An O atom (in C4H11O3Si; bonded to C and Si) of the adsorbed product of the step O-Si(OEt)3* + H2O → O-Si(OH)(OEt)2* + EtOH (earlier: Si(OEt)4 binds at O-H and loses OEt as EtOH) on OH-terminated amorphous SiO$_{2}$ (4.1 OH nm⁻²) (0.69 nm⁻² coverage) was studied in r²SCAN ΔSCF on r²SCAN+rVV10 geometries (remark: not checked against measurements; one small patch, and a learned potential made the glass; the surface is metastable, as it has a lower form; the product may have lower forms), where its O 1s XPS chemical shift with respect to gaseous tetraethyl orthosilicate (O bonded to C and Si) equals 0.24 eV, its initial-state part of the O 1s shift (relative to O bonded to C and Si in gaseous Si(OEt)4) equals 0.65 eV and its final-state (screening) part of the O 1s shift (relative to O bonded to C and Si in gaseous Si(OEt)4) equals -0.41 eV.